First-principles data

- La2MnTiO6 (P21/c): r2SCAN+U one-dimensional r.m.s. amplitude of vibration of lanthanum atoms at 0 K 0.034 Å, one-dimensional r.m.s. amplitude of vibration of manganese atoms at 0 K 0.041 Å, one-dimensional r.m.s. amplitude of vibration of titanium atoms at 0 K 0.038 Å, one-dimensional r.m.s. amplitude of vibration of oxygen atoms at 0 K 0.059 Å
- Ag2Sc2HfS6 (P-31m): r²SCAN one-dimensional r.m.s. amplitude of vibration of silver atoms at 0 K 0.059 Å, one-dimensional r.m.s. amplitude of vibration of scandium atoms at 0 K 0.047 Å, one-dimensional r.m.s. amplitude of vibration of hafnium atoms at 0 K 0.034 Å, one-dimensional r.m.s. amplitude of vibration of sulfur atoms at 0 K 0.050 Å
- HfSiS (P4/nmm): r²SCAN one-dimensional r.m.s. amplitude of vibration of hafnium atoms at 0 K 0.028 Å, one-dimensional r.m.s. amplitude of vibration of silicon atoms at 0 K 0.045 Å, one-dimensional r.m.s. amplitude of vibration of sulfur atoms at 0 K 0.044 Å
- B3K2O8Sb (P2_1/c): r²SCAN one-dimensional r.m.s. amplitude of vibration of potassium atoms at 0 K 0.060 Å, one-dimensional r.m.s. amplitude of vibration of antimony atoms at 0 K 0.030 Å, one-dimensional r.m.s. amplitude of vibration of boron atoms at 0 K 0.052 Å, one-dimensional r.m.s. amplitude of vibration of oxygen atoms at 0 K 0.058 Å
- As6Ba2Cu7O24 (P-1): r²SCAN one-dimensional r.m.s. amplitude of vibration of barium atoms at 0 K 0.038 Å, one-dimensional r.m.s. amplitude of vibration of copper atoms at 0 K 0.044 Å, one-dimensional r.m.s. amplitude of vibration of arsenic atoms at 0 K 0.036 Å, one-dimensional r.m.s. amplitude of vibration of oxygen atoms at 0 K 0.059 Å
- CRh3Tm (Pm-3m): r²SCAN one-dimensional r.m.s. amplitude of vibration of thulium atoms at 0 K 0.032 Å, one-dimensional r.m.s. amplitude of vibration of rhodium atoms at 0 K 0.036 Å, one-dimensional r.m.s. amplitude of vibration of carbon atoms at 0 K 0.057 Å
- BaO6W2 (C2/m): r2SCAN+U one-dimensional r.m.s. amplitude of vibration of barium atoms at 0 K 0.041 Å, one-dimensional r.m.s. amplitude of vibration of tungsten atoms at 0 K 0.031 Å, one-dimensional r.m.s. amplitude of vibration of oxygen atoms at 0 K 0.059 Å
- BiSb3Te6 (R3m): r2SCAN+rVV10 one-dimensional r.m.s. amplitude of vibration of bismuth atoms at 0 K 0.038 Å, one-dimensional r.m.s. amplitude of vibration of antimony atoms at 0 K 0.044 Å, one-dimensional r.m.s. amplitude of vibration of tellurium atoms at 0 K 0.041 Å
- MnS8V3 (P6_3mc): r²SCAN one-dimensional r.m.s. amplitude of vibration of manganese atoms at 0 K 0.043 Å, one-dimensional r.m.s. amplitude of vibration of vanadium atoms at 0 K 0.046 Å, one-dimensional r.m.s. amplitude of vibration of sulfur atoms at 0 K 0.051 Å
- suzukiite (BaO7Si2V): r2SCAN+U one-dimensional r.m.s. amplitude of vibration of barium atoms at 0 K 0.036 Å, one-dimensional r.m.s. amplitude of vibration of vanadium atoms at 0 K 0.038 Å, one-dimensional r.m.s. amplitude of vibration of silicon atoms at 0 K 0.040 Å, one-dimensional r.m.s. amplitude of vibration of oxygen atoms at 0 K 0.059 Å
- Ni2O6ScTa (R3): r2SCAN+U one-dimensional r.m.s. amplitude of vibration of nickel atoms at 0 K 0.039 Å, one-dimensional r.m.s. amplitude of vibration of scandium atoms at 0 K 0.040 Å, one-dimensional r.m.s. amplitude of vibration of tantalum atoms at 0 K 0.027 Å, one-dimensional r.m.s. amplitude of vibration of oxygen atoms at 0 K 0.053 Å
- BaNpO8P2 (C2/c): r²SCAN one-dimensional r.m.s. amplitude of vibration of barium atoms at 0 K 0.042 Å, one-dimensional r.m.s. amplitude of vibration of neptunium atoms at 0 K 0.029 Å, one-dimensional r.m.s. amplitude of vibration of phosphorus atoms at 0 K 0.040 Å, one-dimensional r.m.s. amplitude of vibration of oxygen atoms at 0 K 0.058 Å
- Cu5Na8O10 (Cm): r²SCAN one-dimensional r.m.s. amplitude of vibration of sodium atoms at 0 K 0.068 Å, one-dimensional r.m.s. amplitude of vibration of copper atoms at 0 K 0.041 Å, one-dimensional r.m.s. amplitude of vibration of oxygen atoms at 0 K 0.061 Å
- Na2SrP4O12 (P4/nbm): r²SCAN one-dimensional r.m.s. amplitude of vibration of sodium atoms at 0 K 0.073 Å, one-dimensional r.m.s. amplitude of vibration of strontium atoms at 0 K 0.040 Å, one-dimensional r.m.s. amplitude of vibration of phosphorus atoms at 0 K 0.042 Å, one-dimensional r.m.s. amplitude of vibration of oxygen atoms at 0 K 0.059 Å
- Sc8Te (P-62m): r²SCAN one-dimensional r.m.s. amplitude of vibration of scandium atoms at 0 K 0.050 Å, one-dimensional r.m.s. amplitude of vibration of tellurium atoms at 0 K 0.038 Å
- Ag3CuF8 (R-3m): r²SCAN one-dimensional r.m.s. amplitude of vibration of silver atoms at 0 K 0.041 Å, one-dimensional r.m.s. amplitude of vibration of copper atoms at 0 K 0.038 Å, one-dimensional r.m.s. amplitude of vibration of fluorine atoms at 0 K 0.066 Å